Formula & Space group & Functional & Mixing energy relative to Cs2CaZn2S4 and Cs2CaZn2Se4 in the C2/m structure [meV per atom] \\
\hline
Cs2CaZn2Se2S2 & C2/m & vdW-DF-C09 & 3.868 \\